RPBE predicts that Ru self-diffusion along the Σ7 (21-30)[0001] symmetric tilt grain boundary in hcp Ru (remark: the same calculation in r2SCAN missed its lab check) has a formation energy of the Ru vacancy of 1.16 eV and a formation energy of the Ru self-interstitial of 1.29 eV.